SevenNet-0 (machine-learned potential) predicts that monoclinic Mg$_{2}$Cd$_{3}$ZnS$_{6}$ (P2/m) has a volume of 20 A^3/atom.
DFT (PBEsol) gives rhombohedral CrHgO$_{2}$ (R$\bar{3}$m) a DOS within ~0.2 eV of E$_{F}$ of 0.526 states/eV per atom, a mean carrier speed at the Fermi energy of 2.786 10⁵ m/s, a spin polarization near E$_{F}$ of 85.56 % and a maximum local spin moment of 2.334 Bohr magnetons.
DFT-LDA gives tetragonal carbon dioxide (P4$_{2}$/mnm) (under 1.5 GPa pressure) a lowest zone-center optical phonon frequency (negative if imaginary) of 155.5 cm^-1.
MACE-MPA-0 (machine-learned potential) predicts that tetragonal NiCoSi (P4/nmm) has a volume of 12 A^3/atom.